Simulation summary

AlCpI adsorbed on Al-terminated Al3Ti(110) | rev-vdW-DF2 | net adsorbate charge (Bader partitioning of the electron density) -0.72 e | work function shift on adsorption at 1 adsorbate per 1.4 nm² -0.20 eV | upper end of the adsorbate's harmonic vibrational spectrum 3134 1/cm
the aqueous equilibrium [MoF6(OH)]⁻ + HF ⇌ [MoF7]⁻ + H2O | r2SCAN-D4/SMD//B3LYP-D4 with no outer waters (remark: not checked against measurements, and ωB97M-V/SMD's mean absolute error on binding constants is 8.1 log units) | log10 equilibrium constant (25 °C) 1.7
interstitial H at the Σ3 (112)[1-10] symmetric tilt grain boundary in CsCl-type RuAl, segregant areal density 1.15 nm^-2 | r2SCAN (remark: not checked against measurements) | E_seg at the most stable site vs. the same site type in bulk RuAl (negative if bound) -0.28 eV
CH2C(O)O/Ru(0001) adsorption system | rev-vdW-DF2 | nearest-neighbour C_ads–Ru_surf distance 2.19 Å | nearest-neighbour O_ads–Ru_surf distance 2.05 Å | d_C–H of the adsorbed species 1.09 Å | internal C-C bond length of the adsorbate 1.46 Å | d_C–O of the adsorbed species 1.31 Å
the aqueous oxidation of the Si-Si bond of SiF-Si under the dimer of a nine-atom cage cut from Si(100) and capped with H (a cluster model of silicon) by H2O2, 3 further explicit waters, etchant at 1 mol/L, multistep oxidation | ωB97M-V/C-PCM//B3LYP-D4 (remark: this method missed its lab check; the change with temperature is unreliable) | log₁₀(k_TST/s⁻¹) per bond (80 °C, [etchant] = 1 M) -3.2
hexagonal Ni2Ge (space group No. 194), r2SCAN-relaxed structure | PBEsol (remark: the lattice has imaginary phonons at 295 K in one or more functionals) | a-axis ρ₀λ figure of merit in the constant-mean-free-path approximation 7.38 ×10⁻¹⁶ Ω m² | ρ₀λ product along c (constant mean free path approximation) 11.4 ×10⁻¹⁶ Ω m² | resistivity times electron mean free path (same λ for all states, from the directional mean of the conductivity) 8.35 ×10⁻¹⁶ Ω m²
cubic Ge (space group No. 227), isotropic in-plane tensile strain, (111) orientation, out-of-plane lattice spacing optimized | r2SCAN | ρv² of the softest acoustic branch as q → 0 (ε_biaxial = 16%) 14.8 GPa
tetragonal P42/nmc ZrO2 with Ti substituting 6.25% of the cations, polar-phase (111) in-plane lattice, ε_∥ = +3%, this phase in its lowest-energy epitaxial orientation, single quasirandom Zr30Ti2O64 supercell | r2SCAN+rVV10 (remark: the tetragonal cell is distorted, and is tetragonal only on average) | Ti effective coordination number 5.0 | mean bond distance of Ti to its bonded neighbours 1.936 Å | Zr effective coordination number 6.2 | mean bond distance of Zr to its bonded neighbours 2.137 Å | O effective coordination number 3.1 | mean bond distance of O to its bonded neighbours 2.121 Å
amorphous InGaZnO4, O atom (bonded to 1 In, 1 Ga and 1 Zn at 1.79 to 2.09 Å), defect-free, quenched sample 1 | LAK on r2SCAN geometries (remark: such values missed their lab check; a learned potential made the glass) | ¹⁷O quadrupolar coupling constant C_Q 4.58 MHz
the reaction Rh(acac)(CO)2* → Rh(acac)(CO)* + CO* on Rh(111) precovered with 10.2 H per nm², 1.57 nm² cell, acac: acetylacetonate | optB88-vdW//rev-vdW-DF2 (remark: the same calculation in rev-vdW-DF2 missed its lab check on clean surfaces' barriers) | forward barrier E_a,fwd, referenced to the adsorbed reactant 0.30 eV | saddle-point energy with respect to the gaseous reactant -2.66 eV | change in apparent activation energy relative to the clean surface, both measured from the gas phase 0.36 eV
amorphous Ga-Zn oxide (Ga:Zn = 2:1), Zn atom (neighbours O at 1.93, 1.95, 2.08 and 2.10 Å; H at 1.79 Å; nearest metal Zn at 2.94 Å; 1.79 Å from the defect) at interstitial H (charge 0; as H on metal; nearest metals Zn at 1.8 Å, Zn at 1.9 Å, Zn at 2.8 Å, Zn at 3.1 Å and Ga at 3.3 Å) | HSE06 on r2SCAN geometries (remark: a learned potential made the glass; this form is never the stable one in HSE06) | local s spin magnetization inside the PAW sphere -0.009 electrons | α minus β p-electron population in the atom's PAW sphere 0.007 electrons | on-site d spin population (PAW sphere) 0.055 electrons
gaseous PMe2, name: dimethylphosphorus | ωB97M-V//ωB97X-D3(BJ) (remark: not checked against measurements) | first vertical ionization energy 7.98 eV | adiabatic ionization potential 7.76 eV | E(neutral) − E(anion) with both at the neutral equilibrium geometry 0.51 eV | adiabatic electron affinity (AEA) 0.60 eV | vertical electron detachment energy of the anion 0.63 eV
Ba3Pb5 (space group Cmcm), r2SCAN structure, axes b < a < c | r2SCAN | G/A (ballistic) across (111) 0.195 ×10¹⁵ S/m²
an isolated pair of neutral Se and Os atoms, lowest electronic state found, spin-unrestricted | scalar-relativistic r2SCAN | number of excess majority-spin electrons at a distance of 0.35 Å 2 | number of excess majority-spin electrons at a distance of 0.4 Å 2 | number of excess majority-spin electrons at a distance of 0.45 Å 2 | number of excess majority-spin electrons at a distance of 0.5 Å 2 | number of excess majority-spin electrons at a distance of 0.6 Å 2 | number of excess majority-spin electrons at a distance of 0.7 Å 2
Si–N bond-breaking reaction between H3PO4 and Si(OH)3-NHSi(OH)3 (silicon nitride in the cluster approximation) under aqueous conditions, explicit solvation by 3 further H2O, 1 mol dm⁻³ etchant, by an associative mechanism | LC-ωPBE-D3(BJ)/SMD//B3LYP-D4 (remark: this method missed its lab check; the change with temperature is unreliable; ωB97M-V's Si-N barriers are far below those from measured etch rates) | log₁₀(k_TST/s⁻¹) per bond (80 °C, [etchant] = 1 M) 5.5 | log₁₀(k_TST/s⁻¹) per bond (160 °C, [etchant] = 1 M) 4.7
interstitial O in a stack of amorphous HfO2 between W(110) electrodes, 2.2 Å from the electrode's outer plane at interface 2, 8.8×10¹³ per cm² | PBEsol (remark: one site in one model; includes another atom's leaving its site) | defect-to-electrode electron transfer (Bader charge analysis) -0.89 | Bader effective charge of the O atom (negative = electrons gained) -1.27 e